Simulation summary

Task: estimate the PBEsol result for a (10-10) slab of rhodium tin boride (Rh₃Sn₂B) (space group P6/mmm).
Answer: WF 4.09 eV

Q: What does r2SCAN+rVV10 give for a (011) slab of rhodium tin arsenide (Rh₂SnAs) (space group P2₁/c)?
A: The WF is 4.85 eV.

Task: estimate the r2SCAN result for a (210) slab of Ti-Mn-Fe compound Ti₂MnFe (space group Fm-3m).
Answer: WF 3.85 eV

Q: What does r2SCAN give for a (001) slab of V-Mn-Fe compound V₇Mn₆Fe₂ (space group I4/mmm)?
A: The WF is 3.96 eV.

Task: estimate the r2SCAN result for the (121) surface of YSn4 (space group I4/m).
Answer: WF 3.89 eV

Task: estimate the r2SCAN result for a (101) slab of thulium nickel silicide (Tm₂Ni₃Si₅) (space group Ibam) (spin-paired calculation).
Answer: WF 4.25 eV

Q: What does r2SCAN give for the (301) surface of TaFeCo (space group Imma)?
A: The WF is 4.15 eV.

Task: estimate the r2SCAN result for the (211) surface of RaNi2P4 (space group Immm) (no spin).
Answer: WF 3.69 eV

Task: estimate the r2SCAN+D4 result for the (134) surface of Au5Bi2Sb4 (space group C2/c).
Answer: WF 4.49 eV

Q: What does r2SCAN give for the (201) surface of Fe4Pt3Au (space group P4/mmm)?
A: The WF is 4.95 eV.

Q: What does r2SCAN give for a (001) slab of La-Co-Ga compound La₃CoGa₂ (space group P4/mmm)?
A: The WF is 3.52 eV.

Task: estimate the r2SCAN+rVV10 result for a (001) slab of tantalum sulfide (Ta₂S) (space group P4/nmm).
Answer: WF 3.90 eV

Q: What does r2SCAN give for a (001) slab of magnesium palladium antimonide (MgPd₈Sb₂) (space group Immm)?
A: The WF is 4.82 eV.

Task: estimate the r2SCAN result for a (01-12) slab of nickel boride (NiB₄) (space group R-3m) (spin-paired calculation).
Answer: WF 4.94 eV

Task: estimate the r2SCAN+rVV10 result for the (0001) surface of Bi2S (space group P-3m1) (another cut).
Answer: WF 4.42 eV

Task: estimate the PBEsol result for a (001) slab of platinum tin silicide (Pt₂SnSi) (space group P2₁/m).
Answer: WF 4.38 eV